Simulation summary

Q: What does r2SCAN give for the (100) face of AgCuAl [I4mm] (slab thickness = 14.2 Å)?
A: The computed energy band gap is 0.00 eV.

Task: estimate the r2SCAN result for Fe substituting for Ir in CsCl-type IrGa [Pm-3m] (1 in 16) (remark: doubtful: the moment doesn't fit the electron count, so bands are partly filled on this k-mesh).
Answer: total magnetic moment per cell 1.127 Bohr magnetons and highest spin moment of any atom 1.837 Bohr magnetons

Q: What does r2SCAN give for the (100) surface of In5As3Sb2 [I-4m2] (6.7 Å film)?
A: The mean distance to the closest neighbouring atom is 2.702 Å, the slab thickness between the outermost nuclei is 5.199 Å and the shortest interatomic distance is 2.641 Å.

Q: What does PBE give for the neutral Al self-interstitial in aluminium antimonide [Cmc2$_{1}$] (-1% biaxial strain in the (10-10) plane, 32-atom supercell)?
A: The largest displacement of a host atom is 0.080 Å.

Task: estimate the PBEsol result for Cd$_{2}$SSe [P3m1].
Answer: unit-cell edge length a 4.216 Å and lattice parameter c 20.65 Å

Task: estimate the LDA result for Na$_{2}$TaNbO$_{6}$ [P4/m].
Answer: computed energy band gap 1.83 eV

Task: estimate the PBEsol result for the (010) face of TiIrO$_{4}$ [P2$_{1}$/c] (slab thickness = 4.6 Å).
Answer: mean distance to the closest neighbouring atom 1.844 Å, slab thickness between the outermost nuclei 4.346 Å and shortest interatomic distance 1.804 Å

Task: estimate the r2SCAN result for a two-dimensional structure of Sn$_{2}$GeSSe$_{5}$ [Cm] (3L) (remark: doubtful).
Answer: electron affinity 5.59 eV